Computed values

r2SCAN run on MnFeAs (space group P6̄2m) finished: bulk modulus = 85 GPa
r2SCAN+U run on Mg₃MnO₄ (space group I4/mmm) finished: bulk modulus = 163 GPa
r2SCAN run on B6O (space group R-3m) finished: bulk modulus = 237 GPa; vs experimental value: bulk modulus 181 GPa
r2SCAN+rVV10 run on ZnInGaTe₄ (space group I4̄) finished: bulk modulus = 35 GPa
r2SCAN run on ordered LaI₁.₅Cl₁.₅ (space group Cm) finished: bulk modulus = 14 GPa
r2SCAN+rVV10 run on La₅Te₄Br (space group R3̄m) finished: bulk modulus = 60 GPa
r2SCAN run on YCrB₄ (space group Pbam) finished: bulk modulus = 203 GPa
r2SCAN run on TiMoAs₂ (space group P3̄m1) finished: bulk modulus = 153 GPa